Simulation summary

Crystal	Space group	Functional	Remark	Energy of mixing from Cu2CoPbSe4 and Cu2ZnPbSe4 in the I-42m structure [meV/atom]
orthorhombic Cu4ZnCoPb2Se8	No. 38	optB88-vdW	doubtful: it includes the strain energy of another functional's geometry	-5.531